HSE06 run on Mg5HgSe4Te2 in P3m1 finished: formation energy = -1.10 eV per atom
PBEsol run on GaAlP2Te6Se2 in #1 finished: formation energy = -0.08 eV per atom